Within r2SCAN, Zn$_{3}$PdSr (I4mm, no. 107) is found to have a ρλ figure of merit for c-axis transport of 18.60 10⁻¹⁶ Ω m². Within r2SCAN, La$_{2}$Si$_{2}$O$_{7}$ (C2/m, no. 12) is found to have an avg. NN distance at the Si site (4 neighbors) of 1.635 Å. ordered CaSi$_{0.5}$Ge$_{0.5}$O$_{3}$ (Fm$\bar{3}$m, no. 225) was studied in r2SCAN (remark: without LO-TO splitting), where its highest-frequency Γ mode without LO–TO splitting equals 919 1/cm. Au$_{2}$MoNb$_{2}$ (I4/mmm, no. 139) was studied in MACE-MPA-0 (machine-learned potential), where its lowest zone-centre optic mode frequency (negative when imaginary) equals 73.91 1/cm. NaSe$_{3}$ (Imm2, no. 44) was studied in HSE06, where its density of states within about 0.2 eV of the Fermi energy equals 0.193 states/eV per atom and its mean magnitude of the group velocity on the Fermi surface equals 5.595 10⁵ m/s. Within RPA@r2SCAN, BiLiS$_{2}$ (R$\bar{3}$m, no. 166) is found to have a heat of formation of -0.73 eV per atom. In2TeSe (Cm) was studied in r2SCAN+D3(BJ), where its crystal density equals 5.495 g/cm^3, its average nearest-neighbor distance equals 2.699 Å, its lattice parameter a equals 7.221 Å, its lattice parameter b equals 12.49 Å, its unit-cell edge length c equals 9.055 Å and its conventional unit cell angle β equals 104.5 degrees. Within r2SCAN, ordered In$_{0.25}$Ga$_{0.25}$Al$_{0.5}$Sb (P3m1, no. 156) is found to have a heat of formation of -0.23 eV per atom. Within PBEsol, Pd4Ni (I4/mmm) (+2% uniaxial strain along [110], other dimensions held) (remark: without LO-TO splitting) is found to have a highest-frequency Γ mode without LO–TO splitting of 236 1/cm. Al$_{3}$PdZr$_{2}$ (R$\bar{3}$m, no. 166) was studied in PET-OMat-S (machine-learned potential), where its incompressibility equals 120 GPa. Within r2SCAN, Al$_{3}$Pt (Cmcm, no. 63) is found to have a V/N of 14.9 Å³ per atom. TaWSi$_{2}$ (P$\bar{6}$m2, no. 187) was studied in BEEF-vdW, where its V/N equals 15.6 Å³ per atom.